Computed values

According to PBEsol, La3GaC (space group C2/m) has a ΔEf of -0.29 eV atom⁻¹.
According to optB86b-vdW, Mg3SnSSe3 (space group Cm) (remark: doubtful: it includes the strain energy of another functional's geometry) has a ΔEf of -1.12 eV atom⁻¹.